Computed values

ordered Sr0.5Ca0.5Y (space group P4mm) was studied in r2SCAN, where its total magnetic moment per atom equals 0.14 μB/atom.